The recoil ejection of Mo from the surface of initially bare Mo(110), then modified (added H: 14.3 per nm²) (kick along the outward normal to the Mo atom, which has 10 Mo-Mo and 3 Mo-H bonds to the surface and lies 1.08 Å below the highest atom, 0.84 nm² cell at 0 K, one trajectory after a recoil of 8.582 eV) was studied in r²SCAN molecular dynamics, where its local magnetic moment in the atomic spheres of the Mo at 134.97 fs equals 4.43 Bohr magnetons and its local magnetic moment in the atomic spheres of the Mo at 176.77 fs equals 4.51 Bohr magnetons.